| compound | space group | theory | remark | theoretical E_gap [eV] | experimental value |
|---|---|---|---|---|---|
| I3Li2Rb | Imm2 | DD-r2SCANH with spin-orbit coupling | - | 5.9 | - |
| AsGa3Se2SiTe | P3m1 | HSE | - | 1.1 | - |
| ZnBe4Te5 | R3m | HSE | - | 2.3 | - |
| Bi2OSe2 | P4/nmm | HSE | - | 1.1 | - |
| O12TeTl6 | R-3 | r2SCANh | - | 0.8 | - |
| RaS3Sn | P63/mmc | r2SCAN+rVV10 | - | 0.9 | - |
| IO4Y3 | P4/mmm | HSE | - | 3.0 | - |
| Na2MgSc4Si8O24 | C2/m | HSE | - | 6.5 | - |
| BrGaTe | Pnnm | HSE06+D3 | - | 2.9 | - |
| CuFeSe2 | P-4m2 | HSE | - | 1.3 | - |
| 3R delafossite CuO2Y | - | DD-r2SCANH with spin-orbit coupling | - | 4.5 | CuO2Y (phase not stated): optical gap 3.5 eV |
| alpha-AlLiO2 | - | DD-RSH-CAM | - | 10.6 | - |
| O4SbSc | P2/c | HSE | - | 4.8 | - |
| MgZn4Te5 | P3m1 | G0W0 with spin-orbit coupling | - | 2.4 | - |
| AlAs3KLi2Na3 | P-1 | HSE | - | 1.6 | - |
| CoO24Ta9 | P1 | r2SCAN+rVV10 | - | 1.8 | - |
| Ba3Ge4As6 | C2/m | r2SCANh | - | 1.5 | - |
| Zn2Pt2SnO8 | Pnnm | HSEsol | - | 2.8 | - |
| BaCuNd2O5 | Pnma | r2SCAN+U | 4f levels left out | 2.1 | - |
| ordered CsSn0.5Si1.5As3 | C2/c | HSE | - | 1.1 | - |
| BiRu2Y5 | I4/mcm | r²SCAN | - | 0.0 | - |
| Mg3Sb2 | P2/m | r²SCAN | - | 0.8 | Mg3Sb2 (P-3m1): band gap 0.82 eV (0 K) |
| CsVSe2 | C2/c | HSE | - | 1.1 | - |
| B4BaO7 | Pmn21 | HSE | - | 8.7 | - |